Computed values

We ran BLYP on ScInAl2N4 (C2/m) (remark: doubtful: it includes the strain energy of another functional's geometry) and found that its E_form is -1.05 eV atom⁻¹. We ran HSE06 hybrid DFT on Y3In (P4/mmm) (remark: doubtful: it includes the strain energy of another functional's geometry) and found that its E_form is -0.31 eV atom⁻¹. When Au3Ag2 (I4/mmm) is calculated with DFT-LDA (remark: doubtful: it includes the strain energy of another functional's geometry), the E_form is -0.03 eV atom⁻¹. When Cs2InP (Amm2) is calculated with HSE06 hybrid DFT, the E_form is -0.28 eV atom⁻¹. We ran DFT-LDA on Sc4AgAl3 (I4/mmm) and found that its E_form is -0.44 eV atom⁻¹. We ran DFT (PBEsol) on LaAg2Pt3 (Cmmm) and found that its E_form is -0.51 eV atom⁻¹. We ran PET-OMat-S (machine-learned potential) on ZrTa5C6 (P-3m1) and found that its E_form is -0.70 eV atom⁻¹. When CuInGe2O6 (R3) is calculated with DFT-LDA (remark: doubtful: it includes the strain energy of another functional's geometry), the E_form is -1.60 eV atom⁻¹. When Re2S2SeTe (P3m1) is calculated with HSE06 hybrid DFT (remark: doubtful: it includes the strain energy of another functional's geometry), the E_form is -0.04 eV atom⁻¹. We ran DFT-LDA on MgYPdRh (F-43m) (remark: doubtful: it includes the strain energy of another functional's geometry) and found that its E_form is -0.70 eV atom⁻¹. We ran r2SCAN+SOC on Ta4W2Mo3 (P-3m1) and found that its E_form is -0.15 eV atom⁻¹. When In3SbSeS (Cmcm) is calculated with revTPSS (remark: doubtful: it includes the strain energy of another functional's geometry), the E_form is -0.30 eV atom⁻¹. When Zr3ON (R-3) is calculated with HSE06 hybrid DFT, the E_form is -1.87 eV atom⁻¹. We ran DFT (PBEsol) on Sc6Zn2CO (Fm-3m) and found that its E_form is -0.99 eV atom⁻¹. When MgZn4O5 (R-3m) is calculated with TPSS (remark: doubtful: it includes the strain energy of another functional's geometry), the E_form is -1.66 eV atom⁻¹. We ran rVV10 on CdP2 (P-3m1) and found that its E_form is 0.07 eV atom⁻¹.